Simulation summary

| Formula | Space group | Theory | Remark | E_f [eV per atom] |
|---|---|---|---|---|
| monoclinic In4AlPAs4 | Cm | DFT-LDA | doubtful: it includes the strain energy of another functional's geometry | -0.26 |